Within r²SCAN with semicore states, an O atom (bonded to 2 In and 1 Ga at 1.87 to 2.09 Å) in amorphous indium gallium zinc oxide with an atomic ratio of In:Ga:Zn = 4:2:3 (defect-free quenched configuration #4) (remark: such values missed their lab check; a learned potential made the glass) is found to have a quadrupole coupling C_Q of ¹⁷O of 5.04 MHz.

Within r2SCAN meta-GGA, an In atom (neighbours O at 2.07, 2.07, 2.16, 2.19 and 2.37 Å; nearest metal In at 3.32 Å; 2.62 Å from the defect) at an O vacancy (charge +1; the missing O was bonded to 4 In; nearest metals In at 2.1 Å, In at 2.2 Å, In at 2.6 Å, In at 2.6 Å and In at 3.7 Å) in amorphous indium gallium zinc oxide with an atomic ratio of In:Ga:Zn = 3:1:1 (remark: not checked against measurements; a learned potential made the glass; the structure isn't a minimum in HSE06; it may ionize in a larger cell; this method's Ga and In couplings were 30 to 70% too small in two measured radicals; the isotropic part lacks core polarization; this form is never the stable one in HSE06) is found to have an isotropic ¹¹⁵In hyperfine coupling of 135 MHz, a principal ¹¹⁵In hyperfine value (smallest in size) of 133 MHz, a principal ¹¹⁵In hyperfine value (middle in size) of 134 MHz and a principal ¹¹⁵In hyperfine value (largest in size) of 139 MHz.